formula; symmetry; system; theory; remark; result
Ag2TiCl6; R-3, #148; lattice parameters set to Ag2ZrCl6 values; rev-vdW-DF2; -; "elastic stiffness c33 31.97 GPa; elastic stiffness c44 5.02 GPa; Poisson's ratio ν_H in the Hill approximation 0.341"
FeB; P-6m2; +1.5% uniaxial strain along [1-100]; r²SCAN+rVV10; -; "density of states N(E) averaged over approximately E_F ± 0.2 eV 0.410 states/eV per atom; mean Fermi velocity ⟨v_F⟩ 3.892 10⁵ m/s; strain-induced change in total energy 2.231 meV/atom; uniaxial stress σ (positive in tension) 5.973 GPa"
PuRuB4; Cmmm, #65; uniaxial strain ε = +1% along [010]; DFT-PBEsol; not the ground state; calculated E_gap 0.0 eV
CSe2; P42/mnm, #136; -; GLLB-SC; -; electron effective mass m* 1.14 m0
ordered AgCd0.5Zn1.5GaS4; P1, #1; -; DFT (LDA); -; electron effective mass m* 0.14 m0
InAsS2; C2/m, #12; -; DFT-r2SCAN; -; E_f -0.5 eV per atom
Ta12RhAuSb2; Pmm2, #25; under biaxial strain of +1.6% in the (001) plane; r²SCAN+SOC; -; V/N 18 Å3/atom
ordered Ga0.6Al0.4As0.8Sb0.2; Cm, #8; -; DFT-PBEsol; -; E_f -0.3 eV per atom
CO2; P42/mnm, #136; relaxed from P41212; rVV10; -; energy difference ΔE with respect to the Pa-3 phase 7.15 meV/atom
LiLaO2; P4/nmm, #129; -; DFT-PBEsol; -; "elastic stiffness c33 187.3 GPa; elastic stiffness c44 1.74 GPa; Poisson's ratio ν_H in the Hill approximation 0.409"
Sr6CTeCl6; P4/mmm; -; DFT-r2SCAN; -; compression modulus 33 GPa
ordered MgS0.25Se0.25Te0.5; P-4m2, #115; -; SevenNet-l3i5 (machine-learned potential); -; lowest ω_opt(Γ) (< 0 if imaginary) 48.38 cm^-1
AgZn5; P4/mmm, #123; -; DFT-PBEsol; without LO-TO splitting; maximum zone-center phonon frequency (no LO-TO splitting) 184 cm^-1
Ru7Co; Fm-3m, #225; under biaxial strain of -1.6% in the (001) plane; DFT (LDA); -; V/N 13 Å3/atom
Mg5PdIn; P4/mmm, #123; -; vdW-DF-C09; -; E_f -0.3 eV per atom
Al3In2N2Sb3; Cm, #8; -; DFT-PBEsol; -; E_f -0.1 eV per atom
MgAg2SnTe3Se; Cm, #8; -; PET-OMat-S (machine-learned potential); -; V/N 33 Å3/atom
La3TiAl2O9; P-3m1; -; DFT-r2SCAN; -; net magnetic moment μ 0.1 μB per atom
Co2Pd3Ni3; Pmmm, #47; -; DFT-PBEsol; without LO-TO splitting; maximum zone-center phonon frequency (no LO-TO splitting) 260 cm^-1
ordered CdTe0.75Se0.25; P-43m, #215; under biaxial strain of -1.6% in the (001) plane; bond-order (force field); -; V/N 32 Å3/atom
La4As2SSe2; C2/m, #12; uniaxial strain ε = -2% along [010]; CHGNet 0.3.0 (machine-learned potential); -; V/N 30 Å3/atom
Ta2V2NbCr7Mo4; I-42m; -; HLE17; -; density of states N(E) averaged over approximately E_F ± 0.4 eV 0.831 states/eV per atom
NTe; P-6m2, #187; -; DFT-HSE06; -; calculated E_gap 0.0 eV
KNp2Te6; Immm; +2% biaxial strain in the (001) plane; DFT-HSE06; -; calculated E_gap 0.0 eV
TlNbOBr4; C2; +1.6% biaxial strain in the (010) plane; B1WC; -; calculated E_gap 2.0 eV
VSe2; P-3m1, #164; without spin polarization; MS-PBEl; -; calculated E_gap 0.0 eV
Zr2In2C; R-3m; -; AM05; -; density of states N(E) averaged over approximately E_F ± 0.2 eV 0.465 states/eV per atom
KScIn2Br6; R3, #146; R3-ordered, unlike-pair fraction 100%; DFT-HSE06; -; V/N 37 Å3/atom
Ti2Nb2C3; R-3m, #166; -; MACE-MPA-0 (machine-learned potential); without LO-TO splitting; maximum zone-center phonon frequency (no LO-TO splitting) 683 cm^-1
Sc5GaN6; C2/m; +2% biaxial strain in the (001) plane; DFT-PBEsol; doubtful: the gap is so narrow that the bands may be inverted; direction-averaged hole mass m_h (harmonic mean) 0.400 m0
As4N6O; Pnnm, #58; -; DFT-r2SCAN; -; E_f 0.5 eV per atom
ordered Pd3In0.5Al0.25Ga0.25; I4/mmm, #139; -; SevenNet-l3i5 (machine-learned potential); -; "elastic stiffness c44 65.12 GPa; Poisson's ratio ν_H in the Hill approximation 0.364; v_L (polycrystal) 4.539 km/s; S-wave velocity of the polycrystalline material 2.099 km/s; Debye temperature Θ_D from the average sound velocity 280.6 K"